Calculated properties

Compound & Functional & Si-C bond length in the transition state (breaking bond) [angstrom] & TS imaginary mode frequency with a frozen slab (absolute value) [cm^-1] & net Bader charge on the adsorbate in the activated complex [e] & ΔE_ZPE‡ for the forward reaction [eV] \\
\hline
reaction cyclo[CH(Si)CHCHCHCH]* → (Cp)* + Si* on Mo/Si-terminated tetragonal MoSi2(110) & rev-vdW-DF2 & 2.51 & 90 & -0.23 & -0.04 \\
step cyclo[CH(SiCl3)CHCHCHCH]* → (C5H5)* + SiCl3* on Si/Ti-terminated C54-TiSi2(131) (axes a < b < c) & rev-vdW-DF2 & 2.27 & 149 & -0.93 & -0.02 \\